First-principles data

## Ba2Pd5In4 (space group Fmmm)
r2SCAN results
mean Ba Bader volume: 27.6 Å3
mean Pd Bader volume: 23.9 Å3
mean In Bader volume: 22.0 Å3